DFT results

Within PET-OMat-S (machine-learned potential), CuAg2TaSe4 (space group P-42m, No. 111) is found to have a heat of formation of -0.5 eV/atom. KLiTaNbO6 (space group R3) was studied in MACE-MPA-0+D3(BJ) (machine-learned potential), where its heat of formation equals -2.7 eV/atom. HfSnSe4 (space group I41/a, No. 88) was studied in DFT (PBE), where its heat of formation equals -0.7 eV/atom. Within DFT (PBEsol), Ni3Pd5Ag2Cu2In4 (space group Cm) is found to have a heat of formation of -0.2 eV/atom. ordered MgCl1.5Br0.5 (space group P-6m2, No. 187) was studied in DFT (PBEsol), where its heat of formation equals -1.6 eV/atom. Within optB88-vdW, HfZrCSi (space group Pmc21) (remark: doubtful: it includes the strain energy of another functional's geometry) is found to have a heat of formation of -0.4 eV/atom. As measured, LaAs (Fm-3m) has a formation enthalpy of -73 kcal/mol (NaCl structure). rock-salt LaAs (space group Fm-3m) was studied in DFT (r2SCAN), where its heat of formation equals -1.8 eV/atom. Within SCAN, a two-dimensional crystal of BiSbSeTe2 is found to have a heat of formation of -0.2 eV/atom. Pb4CdTe5 (space group I4/m) was studied in DFT (PBEsol), where its heat of formation equals -0.3 eV/atom. Within DFT-LDA, ordered W0.5Mo0.5S1.25Se0.75 (space group Cm, No. 8) (remark: doubtful: it includes the strain energy of another functional's geometry) is found to have a heat of formation of -0.9 eV/atom. Within optB86b-vdW, a sheet of TaW3S8 (space group Cm) (1 layer) (remark: doubtful: it includes the strain energy of another functional's geometry) is found to have a heat of formation of -1.0 eV/atom. ordered GaSb0.75As0.25 (space group P-43m, No. 215) was studied in DFT (PBE), where its heat of formation equals -0.2 eV/atom.